Calculated properties

low-density non-crystalline InGaZnO4 (mass density 5.24 g/cm³), O atom (bonded to 1 Ga and 2 Zn; 1.76 Å from the defect) at interstitial H (charge +1; as a hydroxyl; nearest metals Ga at 2.4 Å, Ga at 2.5 Å, Zn at 2.9 Å, Zn at 3.1 Å and Ga at 3.2 Å) by HSE06 on r2SCAN geometries (remark: such values missed their lab check; a learned potential made the glass) → C_Q(¹⁷O) 3.35 MHz
amorphous In-Ga-Zn-O (In:Ga:Zn = 1:1:2), O atom (bonded to 2 Ga and 1 Zn at 1.84 to 1.97 Å) (the higher in coupling of 2 such), quenched sample no. 5, free of defects by LAK on r2SCAN geometries (remark: such values missed their lab check; a learned potential made the glass) → C_Q(¹⁷O) 4.00 MHz
amorphous In-Ga-Zn-O (In:Ga:Zn = 4:2:3), O atom (bonded to 3 In and 1 Zn; 3.43 Å from the defect) at interstitial H (charge -1; as a hydroxyl; nearest metals Ga at 2.4 Å, Zn at 2.5 Å, Ga at 2.8 Å, Ga at 2.9 Å and In at 3.0 Å) by r2SCAN (remark: such values missed their lab check; a learned potential made the glass; it may ionize in a larger cell; metals trap two of the electrons, and in HSE06 such forms are almost never as stable as charge +1; includes a lasting rearrangement of the glass) → C_Q(¹⁷O) 2.07 MHz, EFG asymmetry parameter η 0.55
amorphous ternary oxide containing indium and zinc in a mole ratio of 1 to 5, O atom (bonded to 4 Zn; 2.79 Å from the defect) at an O vacancy (charge 0; the missing O was bonded to 1 In and 3 Zn; nearest metals Zn at 1.6 Å, Zn at 1.7 Å, In at 2.2 Å, Zn at 2.6 Å and Zn at 3.1 Å) by LAK on r2SCAN geometries (remark: such values missed their lab check; a learned potential made the glass) → C_Q(¹⁷O) 1.46 MHz
amorphous ternary oxide containing indium and gallium in a mole ratio of 1 to 5, O atom (bonded to 1 In and 2 Ga; 3.04 Å from the defect) at an O vacancy (charge +2; the missing O was bonded to 3 Ga; nearest metals Ga at 2.1 Å, Ga at 2.6 Å, Ga at 2.7 Å, Ga at 3.1 Å and Ga at 3.4 Å) by r2SCAN (remark: such values missed their lab check; a learned potential made the glass; includes a lasting rearrangement of the glass) → C_Q(¹⁷O) 4.37 MHz, EFG asymmetry parameter η 0.86
amorphous In-Ga-Zn-O (In:Ga:Zn = 1:1:4), O atom (bonded to 1 Ga and 3 Zn; 3.09 Å from the defect) at interstitial H (charge +1; as a hydroxyl; nearest metals Zn at 2.3 Å, Ga at 2.4 Å, Ga at 2.7 Å, Zn at 2.8 Å and Zn at 3.2 Å) by r2SCAN (remark: such values missed their lab check; a learned potential made the glass; includes a lasting rearrangement of the glass) → C_Q(¹⁷O) -2.54 MHz, EFG asymmetry parameter η 0.16
amorphous ternary oxide containing indium and zinc in a mole ratio of 1 to 2, O atom (bonded to 2 In and 2 Zn at 1.98 to 2.52 Å), quenched sample no. 1, free of defects by r2SCAN (remark: such values missed their lab check; a learned potential made the glass) → C_Q(¹⁷O) 2.93 MHz, EFG asymmetry parameter η 0.25
amorphous In-Ga-Zn oxide (In:Ga:Zn = 2:1:2), O atom (bonded to 2 In, 1 Ga and 1 Zn; 3.78 Å from the defect) at an O vacancy holding two H (charge +2; as one H on metal and a hydroxyl; the missing O was bonded to 1 In, 1 Ga and 2 Zn; nearest metals Zn at 1.8 Å, Zn at 2.0 Å, Ga at 2.2 Å, In at 2.9 Å and Zn at 3.3 Å) by LAK on r2SCAN geometries (remark: such values missed their lab check; a learned potential made the glass; the sign means little, as η is near 1) → C_Q(¹⁷O) -3.02 MHz
amorphous In-Ga-Zn oxide (In:Ga:Zn = 10:1:1), O atom (bonded to 2 In and 1 Ga; 3.79 Å from the defect) at interstitial H (charge -1; as a hydroxyl; nearest metals Zn at 2.3 Å, Ga at 2.4 Å, In at 2.6 Å, In at 2.6 Å and In at 2.9 Å) by r2SCAN (remark: such values missed their lab check; a learned potential made the glass; it may ionize in a larger cell; metals trap two of the electrons, and in HSE06 such forms are almost never as stable as charge +1; includes a lasting rearrangement of the glass) → C_Q(¹⁷O) 5.86 MHz, EFG asymmetry parameter η 0.48
Ga2O3 in the amorphous state, O atom (bonded to 3 Ga; 3.12 Å from the defect) at an O vacancy holding one H (charge +1; as H on metal; the missing O was bonded to 3 Ga; nearest metals Ga at 1.8 Å, Ga at 2.0 Å, Ga at 2.9 Å, Ga at 3.0 Å and Ga at 3.4 Å) by LAK on r2SCAN geometries (remark: such values missed their lab check; a learned potential made the glass) → C_Q(¹⁷O) 5.92 MHz
amorphous In-Ga-Zn-O (In:Ga:Zn = 1:3:2), O atom (bonded to 1 In, 1 Ga and 2 Zn at 1.86 to 2.22 Å), quenched sample no. 7, free of defects by r2SCAN with semicore states (remark: such values missed their lab check; a learned potential made the glass) → C_Q(¹⁷O) -3.35 MHz
amorphous ternary oxide containing indium and gallium in a mole ratio of 3 to 1, O atom (bonded to 3 In at 2.04 Å), quenched sample no. 1, free of defects by r2SCAN (remark: such values missed their lab check; a learned potential made the glass) → C_Q(¹⁷O) 4.75 MHz, EFG asymmetry parameter η 0.56
amorphous In-Ga-Zn-O (In:Ga:Zn = 3:2:1), O atom (bonded to 3 In and 1 Ga at 1.88 to 2.27 Å), quenched sample no. 1, free of defects by LAK on r2SCAN geometries (remark: such values missed their lab check; a learned potential made the glass; the sign means little, as η is near 1) → C_Q(¹⁷O) -1.67 MHz
amorphous In-Ga-Zn-O (In:Ga:Zn = 3:1:2), O atom (bonded to 3 In and 1 Zn at 2.07 to 2.31 Å), quenched sample no. 2, free of defects by r2SCAN (remark: such values missed their lab check; a learned potential made the glass; the sign means little, as η is near 1) → C_Q(¹⁷O) -2.53 MHz, EFG asymmetry parameter η 0.98
amorphous ternary oxide containing indium and zinc in a mole ratio of 1 to 1, O atom (bonded to 3 In and 1 Zn; 2.81 Å from the defect) at an O vacancy (charge 0; the missing O was bonded to 3 In and 1 Zn; nearest metals Zn at 1.8 Å, In at 2.0 Å, In at 2.5 Å, In at 2.7 Å and Zn at 2.8 Å) by HSE06 on r2SCAN geometries (remark: such values missed their lab check; a learned potential made the glass) → C_Q(¹⁷O) 3.38 MHz
amorphous In-Ga-Zn-O (In:Ga:Zn = 2:1:1), O atom (bonded to 3 In and 1 Zn; to 2 In and 1 Zn without the defect; 3.43 Å from the defect) at an O vacancy holding one H (charge +1; as H on metal; the missing O was bonded to 1 Ga and 2 Zn; nearest metals Ga at 1.9 Å, Zn at 2.0 Å, Zn at 2.8 Å, Zn at 3.0 Å and Zn at 3.3 Å) by LAK on r2SCAN geometries (remark: such values missed their lab check; a learned potential made the glass) → C_Q(¹⁷O) -1.36 MHz
amorphous In-Ga-Zn-O (In:Ga:Zn = 4:1:1), O atom (bonded to 1 In, 1 Ga and 1 Zn at 1.85 to 2.15 Å), quenched sample no. 2, free of defects by HSE06 on r2SCAN geometries (remark: such values missed their lab check; a learned potential made the glass) → C_Q(¹⁷O) 4.93 MHz
amorphous ternary oxide containing indium and zinc in a mole ratio of 2 to 1, O atom (bonded to 4 In at 2.12 to 2.27 Å), quenched sample no. 2, free of defects by HSE06 on r2SCAN geometries (remark: such values missed their lab check; a learned potential made the glass) → C_Q(¹⁷O) 1.65 MHz
amorphous In-Ga-Zn oxide (In:Ga:Zn = 1:2:1), O atom (bonded to 1 In, 1 Ga and 1 Zn; 3.23 Å from the defect) at interstitial H (charge -1; as a hydroxyl; nearest metals Ga at 2.5 Å, Ga at 2.6 Å, Ga at 2.9 Å, Ga at 3.0 Å and Zn at 3.2 Å) by HSE06 on r2SCAN geometries (remark: such values missed their lab check; a learned potential made the glass; metals trap two of the electrons, and in HSE06 such forms are almost never as stable as charge +1) → C_Q(¹⁷O) 4.85 MHz
In2O3 in the amorphous state, O atom (bonded to 3 In at 2.03 to 2.13 Å) (the highest in coupling of 3 such), quenched sample no. 4, free of defects by HSE06 on r2SCAN geometries (remark: such values missed their lab check; a learned potential made the glass) → C_Q(¹⁷O) 6.26 MHz
amorphous ternary oxide containing indium and gallium in a mole ratio of 1 to 1, O atom (bonded to 3 In and 1 Ga; 2.66 Å from the defect) at an O vacancy (charge +2; the missing O was bonded to 3 In; nearest metals In at 1.9 Å, In at 2.3 Å, In at 2.4 Å, In at 3.1 Å and Ga at 3.2 Å) by LAK on r2SCAN geometries (remark: such values missed their lab check; a learned potential made the glass) → C_Q(¹⁷O) 1.32 MHz
amorphous In-Ga-Zn oxide (In:Ga:Zn = 1:3:6), O atom (bonded to 1 Ga and 2 Zn; 2.18 Å from the defect) at interstitial H (charge -1; as a hydroxyl; nearest metals Zn at 2.4 Å, Zn at 2.4 Å, In at 2.6 Å, Zn at 2.7 Å and Zn at 2.7 Å) by HSE06 on r2SCAN geometries (remark: such values missed their lab check; a learned potential made the glass; metals trap two of the electrons, and in HSE06 such forms are almost never as stable as charge +1) → C_Q(¹⁷O) 4.15 MHz
amorphous ternary oxide containing gallium and zinc in a mole ratio of 1 to 5, O atom (of a hydroxyl; neighbours Zn at 1.98 Å (which has 4 O), Zn at 2.02 Å (4 O), Zn at 2.06 Å (4 O); H at 0.970 Å; 0.97 Å from the defect) at interstitial H (charge -1; as a hydroxyl; nearest metals Zn at 2.5 Å, Zn at 2.5 Å, Zn at 2.6 Å, Zn at 2.6 Å and Zn at 3.1 Å) by HSE06 on r2SCAN geometries (remark: such values missed their lab check; a learned potential made the glass; metals trap two of the electrons, and in HSE06 such forms are almost never as stable as charge +1; includes a lasting rearrangement of the glass) → C_Q(¹⁷O) -6.86 MHz, EFG asymmetry parameter η 0.28